Se substituting for S (site 2 of 2) in Sc3InS6 [R3] (1 in 24) was studied in MACE-MPA-0 (machine-learned potential), where its substitution energy E_sub equals 0.3 eV.
Antimony replacing tellurium (site 6 of 8) in ordered Cd0.375Zn0.625Te [No. 8] (1 in 24) was studied in PET-OMat-S (machine-learned potential), where its substitution energy E_sub equals 1.4 eV.
Within HSE06, hafnium replacing zirconium in Zr2PdNi3In2 [No. 115] (1 in 8) is found to have a substitution energy E_sub of 0.1 eV.
Within r2SCAN, potassium replacing barium in BaI2O6 [No. 15] (1 in 4) is found to have a substitution energy E_sub of 5.7 eV.
Within r2SCAN, Cd substituting for Al in Au7Al3 [P63mc] (1 in 12) is found to have a substitution energy E_sub of 0.7 eV.
Cu substituting for Ag (3-fold site) in Ag4TeO4S [P213] (1 in 16) was studied in r2SCAN, where its substitution energy E_sub equals 0.4 eV.
Within r2SCAN, cadmium replacing indium (next to 3 As and 1 P) in ordered In0.8Ga0.2P0.4As0.6 [No. 5] (1 in 12) is found to have a substitution energy E_sub of 1.1 eV.
Beryllium replacing palladium (site 2 of 2) in D022 Pd3In (1 in 24) was studied in r2SCAN, where its substitution energy E_sub equals 0.6 eV.
Within PBEsol, Zr substituting for Hf in MgHfBi [I4/mmm] (1 in 10) is found to have a substitution energy E_sub of -0.3 eV.
Sb substituting for Mo in NbMoCN [P-6m2] (1 in 8) was studied in r²SCAN-L (remark: doubtful: it includes the strain energy of another functional's geometry), where its substitution energy E_sub equals 5.2 eV.
Pb substituting for Al in Al [I4/mmm] (1 in 36) was studied in r2SCAN, where its substitution energy E_sub equals 1.8 eV.
Sodium replacing lithium in K2LiSb [No. 63] (1 in 8) was studied in LDA (remark: doubtful: it includes the strain energy of another functional's geometry), where its substitution energy E_sub equals 0.4 eV.
Within r2SCAN, Ga substituting for Zn in ZnIn2SiO6 [R-3] (1 in 4) is found to have a substitution energy E_sub of 0.7 eV.
Within SG4, indium replacing zinc (next to 8 Ca) in Ca6AuZn5 [No. 12] (1 in 15) (remark: doubtful: it includes the strain energy of another functional's geometry) is found to have a substitution energy E_sub of -0.6 eV.
Erbium replacing niobium in Mg3Nb6O11 [No. 164] (1 in 12) was studied in PBEsol, where its substitution energy E_sub equals -0.1 eV.
Tantalum replacing zinc in chalcopyrite-type ZnSnP2 (1 in 8) was studied in HSE06, where its substitution energy E_sub equals 2.2 eV.
Within LDA, gold replacing tin in 4H-SnS2 (1 in 18) (remark: doubtful: it includes the strain energy of another functional's geometry) is found to have a substitution energy E_sub of 2.0 eV.
Phosphorus replacing sulfur in Ag2CdSnS4 [No. 121] (1 in 16) was studied in TM (remark: doubtful: it includes the strain energy of another functional's geometry), where its substitution energy E_sub equals 1.5 eV.
Titanium replacing scandium (next to 2 As, 3 Sb and 1 Te) in Sc4Sb2AsTe [No. 10] (1 in 16) was studied in LDA (remark: doubtful: it includes the strain energy of another functional's geometry), where its substitution energy E_sub equals 1.6 eV.
Vanadium replacing titanium (14-fold site) in Ti10Sn7 [No. 162] (1 in 20) was studied in PET-OMAD-S (machine-learned potential), where its substitution energy E_sub equals 0.8 eV.
Vanadium replacing manganese in MnNiCu2 [No. 139] (1 in 9) was studied in MACE-MPA-0 (machine-learned potential), where its substitution energy E_sub equals 0.3 eV.
Within r2SCAN, calcium replacing copper in wurtz-stannite Cu2CdSiS4 (1 in 8) is found to have a substitution energy E_sub of -1.2 eV.
Phosphorus replacing nitrogen in Mn8N [No. 225] (1 in 4) was studied in PET-OMat-S (machine-learned potential), where its substitution energy E_sub equals 2.3 eV.
Within r2SCAN, Ni substituting for Cu (site 2 of 2) in Cu2SnS3 [Cc] (1 in 12) is found to have a substitution energy E_sub of 0.3 eV.
Iodine replacing sulfur (site 4 of 6) in a sheet of Sb3AsS6 (1 in 18) was studied in PBEsol (remark: doubtful), where its substitution energy E_sub equals 0.5 eV.
Within MS-B86bl, antimony replacing platinum in TiSnPt2Se8 [No. 2] (1 in 4) (remark: doubtful: it includes the strain energy of another functional's geometry) is found to have a substitution energy E_sub of 0.7 eV.
Phosphorus replacing tellurium (next to 3 Ge and 3 Te) in GeSb2Te4 [No. 166] (1 in 16) was studied in MACE-MPA-0 (machine-learned potential), where its substitution energy E_sub equals 1.0 eV.
Ta substituting for Ti in TiNb6Ga [Amm2] (1 in 4) was studied in HSE06, where its substitution energy E_sub equals 0.1 eV.
Within rVV10, antimony replacing sulfur (next to 2 In and 1 Sc) in ScInS3 [No. 9] (1 in 18) is found to have a substitution energy E_sub of 2.3 eV.
Within r²SCAN+D3(BJ)-ATM, phosphorus replacing silicon in Ca3SiO [No. 74] (1 in 8) (remark: doubtful) is found to have a substitution energy E_sub of -1.0 eV.
Within HSE06, selenium replacing phosphorus (site 3 of 6) in In3Ga4P6As [No. 44] (1 in 12) (remark: doubtful: it includes the strain energy of another functional's geometry) is found to have a substitution energy E_sub of 0.8 eV.
Au substituting for Al in α-Al2O3 [R-3c] (1 in 16) was studied in PBEsol, where its substitution energy E_sub equals 10.3 eV.